Computed values

1. cubic In4As3P (P-43m, no. 215), boron in an interstitial position: r²SCAN+rVV10 (remark: may include the filling of a band) B–host binding energy for a single guest atom -3.85 eV